DFT results

Crystal; Case; Functional; Remark; Result
alpha-cristobalite SiO₂ (101) surface, single silanol coverage 4.9 /nm²; "reaction O-SiMe2(NMe2)* + H2O2 → O-SiMe2(OOH)* + HNMe2 (co-reactant's ligand exchange; following O-H* + SiMe2(NMe2)2 → O-SiMe2(NMe2)* + HNMe2; the grafted Si is bonded to one O of the surface), 1.63 nm² simulation cell"; rev-vdW-DF2//r2SCAN+rVV10; not checked against measurements; "adsorption energy before reaction (negative if bound) -0.70 eV; reaction energy from separated reactants to separated products -0.28 eV; reaction energy at the most stable site found, from separated reactants to separated products -0.36 eV; E_rxn with the gaseous product still adsorbed, relative to the separated reactants -1.29 eV; energy needed to release the adsorbed product into the gas phase 1.01 eV"
silicon (100)-(2×1) with a single hydrogen on each dimer atom; etch step (*Si)2(*SiH)SiF + HCl(g) → (*Si)(*SiH)SiClF + *SiH (HCl breaking the Si-Si back bond), in-plane supercell area: 1.18 nm2; RPBE//r2SCAN+rVV10; not checked against measurements; "adsorption energy before reaction (negative if bound) 0.10 eV; ΔE_rxn (separated reactants → product) 0.10 eV"